- Si(100)-(2×1), with one NH2 and one H on each dimer, and every NH2 on the same side of the row, reaction [C4H9S]* + Ru(EtCp)2 → EtCp* + [C4H9S]Ru(EtCp) (Ru(EtCp)2 = bis(ethylcyclopentadienyl)ruthenium) at a full inhibitor layer of butanethiol (bound by BuSH + NH2* → C4H9S* + NH3; 3.4 per nm²), 1.18 nm² cell, gas at 10 Pa: transition-state theory on r²SCAN+rVV10 (remark: not checked against measurements; from a constrained structure, not a true saddle; with estimated vibrations) log10 of the first-order pre-exponential factor for reaction of the adsorbed species in s⁻¹ at 250 °C 11.1, log10 of the forward rate constant from the adsorbed state (s⁻¹) at 250 °C -38.5
- clean TiN(100), reaction Y(MeCp)3 → C18H20Y* + H* (by C-H scission, with the H going to the surface's N; Y(MeCp)3 = tris(methylcyclopentadienyl)yttrium), 1.16 nm² cell, gas at 10 Pa: transition-state theory on r²SCAN+rVV10 (remark: this method missed its lab check on sticking probabilities; with estimated vibrations) log10 of the first-order pre-exponential factor for reaction of the adsorbed species in s⁻¹ at 250 °C 11.7, log10 of the forward rate constant from the adsorbed state (s⁻¹) at 250 °C 1.9
- bare Cu(111) slab, reaction Ru(tmm)(CO)3 → Ru(tmm)(CO)2* + CO* (Ru(tmm)(CO)3 = tricarbonyl(trimethylenemethane)ruthenium) at a full inhibitor layer of octylphosphonic acid (bound by OctPO3H2 → PC8H18O3* + ½ H2; 5.4 per nm²), 1.48 nm² cell, gas at 10 Pa: transition-state theory on r²SCAN+rVV10 (remark: not checked against measurements; a surface atom is drawn up, over an unknown barrier; from a constrained structure, not a true saddle; the inhibitors move aside, over an unknown barrier; with estimated vibrations) log10 of the first-order pre-exponential factor for reaction of the adsorbed species in s⁻¹ at 250 °C 12.6, log10 of the forward rate constant from the adsorbed state (s⁻¹) at 250 °C -50.0
- bare W(110) slab, reaction Hf(NMe2)4 → Hf(NMe2)3* + NMe2* (Hf(NMe2)4 = tetrakis(dimethylamido)hafnium) at a full inhibitor layer of dichlorodimethylsilane (bound by SiMe2Cl2 → SiC2H6* + 2 Cl*; 2.0 per nm²), 1.48 nm² cell, gas at 10 Pa: transition-state theory on r²SCAN+rVV10 (remark: not checked against measurements; the inhibitors move aside, over an unknown barrier; with estimated vibrations) log10 of the first-order pre-exponential factor for reaction of the adsorbed species in s⁻¹ at 250 °C 8.2, log10 of the forward rate constant from the adsorbed state (s⁻¹) at 250 °C 1.2